First-principles data

formula  space group  system  functional  nearest-neighbor H–Ge distance [Å]  radial force constant of the shortest H–Ge pair [eV/Å²]  hydrogen–germanium separation for the 2nd through 4th closest neighboring germanium atoms [Å]  radial force constant k_r between H and each of the 2nd to 4th closest neighbouring Ge atoms [eV/Å²]  H–Ge distance (5th to 7th nearest Ge atoms) [Å]  radial spring constant between hydrogen and the 5th to 7th closest germanium atoms [eV/Å²]
diamond-cubic Ge  Fd3̄m, No. 227  interstitial H atom (Hᵢ), net charge -1 e  r2SCAN meta-GGA  1.67  5.4  2.57  -0.3  2.80  0.9